{"formula": "orthorhombic tantalum titanium chromium phosphide Ta2TiCr3P3", "sg": "Amm2", "xc": "rSCAN", "calculated band gap [eV]": 0.00}
{"formula": "monoclinic strontium yttrium selenide SrY4Se5", "sg": "C2/m", "xc": "r2SCAN+SOC", "calculated band gap [eV]": 0.00}
{"formula": "tetragonal intermetallic Ta8Au", "sg": "I4/mmm", "xc": "mTASK", "calculated band gap [eV]": 0.00}
{"formula": "orthorhombic barium scandium gold sulfide BaScAuS3", "sg": "Cmcm", "case": "(110) surface, 11.3 Å film", "xc": "hybrid DFT (HSE06)", "calculated band gap [eV]": 2.44}